{"formula": "P_Ni substitutional defect at the Σ7 (321)[-111] symmetric tilt GB in NiAl (CsCl type)", "case": "solute on the Ni site 0.4 Å away from the interface plane, boundary area of 0.92 nm² per solute atom", "xc": "r²SCAN", "remark": "not checked against measurements; the solute relaxes over 1 Å off that site", "segregation energy from a substitutional site in bulk NiAl (negative if bound) [eV]": -1.06}
{"formula": "NiAl(110)/O-terminated α-quartz SiO2(0001) coincidence interface with Si substituted on Al sites", "case": "substituting on the most compressed Al site, one solute atom per 1.74 nm², matched at 15:8 surface cells, rotated by 30°, SiO2 strained by 2.9% and 0.8%", "xc": "r²SCAN", "remark": "not checked against measurements; an idealized interface, with no sites tried inside the SiO2; the partner has distorted", "segregation energy from a substitutional site in bulk NiAl (negative if bound) [eV]": 0.85}